Simulation summary

Calculations on tetragonal LiZn2GaS4 [I-42m] with optB88-vdW (remark: without LO-TO splitting) yield a highest zone-center phonon of 411 cm-1.